Simulation summary

compound	system	theory	remark	isotropic ¹¹⁹Sn hyperfine coupling constant A_iso [MHz]	anisotropic ¹¹⁹Sn hyperfine coupling constant b (A∥ = a + 2b) [MHz]
cubic diamond (C)	Mg–Sn defect pair (Mg(C)–Sn(C)), charge +1, spin 1/2, about Cs symmetry, nucleus: Sn with 6 C at 1.97 to 2.31 Å and 1 Mg at 2.26 Å, part of the defect, 1.99 Å from the atom with the most spin	DD-PBE0 on HSE06 geometries	the isotropic part lacks core polarization	689	-49.4